Crystal; System; Theory; Remark; Excess energy of the F_Ir–V_Ir defect complex over the most favorable F state there [eV]
F interface diffusion at the Ir(111) ∥ TaN(0001) CSL interface (WC-type TaN, Ta termination); lattices matched 16:13 by surface cells, in-plane rotation 13.9°, TaN lattice strained to fit by 2.7% and 2.7%; RPBE; "the same calculation in r2SCAN missed its lab check; an idealized interface; metastable, as the host can rebuild around the defect"; 1.58